Calculated properties

Q: What does MACE-MPA-0 (machine-learned potential) give for a neutral silver-on-tellurium antisite defect in InAgSTe in R3m, no. 160 (28-atom supercell, referenced to the pure elements)?
A: The formation energy is 0.89 eV.

Q: What does MACE-MPA-0 (machine-learned potential) give for the Ni-Cu-Al compound NiCu2Al in P3m1, no. 156?
A: The lowest optical-branch frequency at the BZ center (negative for an imaginary mode) is 91.94 cm-1.

Q: What does DFT (r2SCAN) give for a neutral indium-on-aluminum antisite defect in indium gallium aluminum arsenide InGaAlAs3 in P3m1, no. 156 (24-atom supercell, referenced to the pure elements) (remark: doubtful: it includes the strain energy of another functional's geometry)?
A: The formation energy is 0.50 eV.

Q: What does DFT-PBE give for thortveitite-type Mg2As2O7(110) surface (slab thickness = 15.5 Å) (remark: doubtful: the cells may differ in a second way, such as a distortion that only some of them made, so their differences needn't come from the stated change)?
A: The E_surf is 0.44 J/m².

Task: estimate the DFT-PBEsol result for a nanosheet of bismuth iridium niobium sulfide BiIr2NbS8 (remark: doubtful).
Answer: electron affinity (EA) 5.62 eV

Q: What does DFT-PBE give for the lutetium aluminum gallium oxide Lu2AlGaO6 in R3, no. 146?
A: The effective mass of electrons is 0.37 m_0.

Q: What does PBE+D3(BJ) give for a nanosheet of Hf2SSe2Te in Cm, no. 8 (layer count 2) (remark: doubtful: differences from other cells or methods may come from unequal k-meshes, smearings or other settings)?
A: The density of states within about 0.2 eV of the Fermi energy is 0.095 states/eV per atom.

Q: What does GLLB-SC give for zinc-blende CdSe in F-43m?
A: The calculated band gap Eg is 1.47 eV.
In the lab, CdSe (F-43m) shows a band gap of 1.7 eV (zincblende, 300 K).

Q: What does DFT-PBEsol give for a neutral tungsten vacancy defect (next to 6 Se) in MoW3Se4Te4 in P3m1, no. 156 (36-atom supercell, referenced to the pure elements) (remark: doubtful: it includes the strain energy of another functional's geometry)?
A: The formation energy is 4.66 eV.

Q: What does DFT-PBE give for a (010)-oriented surface of calcium magnesium silicide CaMgSi in Pnma, no. 62 (slab thickness = 8.8 Å)?
A: The ionization potential (IP) is 2.86 eV.

Q: What does SevenNet-l3i5 (machine-learned potential) give for a neutral lanthanum vacancy defect in LaTeCl in Pnma, no. 62 (24-atom supercell, referenced to the pure elements)?
A: The formation energy is 5.33 eV.

Task: estimate the DFT-PBE result for a substitutional gallium impurity at the germanium site (site 1 of 2) in a sheet of GeAsSe (Ga doping level: 25%) (remark: doubtful: the moment doesn't fit the electron count, so bands are partly filled on this k-mesh).
Answer: calculated maximum bandgap in the neighbourhood of the Fermi energy 1.801 eV and calculated occupied-unoccupied gap 0.000 eV

Q: What does MACE-MPA-0 (machine-learned potential) give for ordered FeGe0.5Si0.5(100) surface in P21, no. 4 (slab thickness = 4.6 Å)?
A: The E_surf is 1.55 J/m².

Task: estimate the DFT (LDA) result for a neutral aluminum vacancy defect (next to 4 As) in ordered AlP0.25As0.75 in Pmm2, no. 25 (-2.4% biaxial strain in the (001) plane, 32-atom supercell) (remark: doubtful).
Answer: net spin magnetization integrated over the cell 0.000 μB and highest spin magnetic moment among all atomic sites 0.000 μB

Task: estimate the PBE+D3(BJ) result for a nanosheet of 1T-TiSe2 in P-3m1, no. 164 (layer count 5).
Answer: avg. NN distance rNN 2.543 Å, thickness between the outermost atoms 26.75 Å and average interlayer distance d 5.902 Å

Task: estimate the DFT-PBEsol result for the (010) surface of In2GaAsSb2 in Imm2 (13.5 Å film).
Answer: E_vac − EF 4.54 eV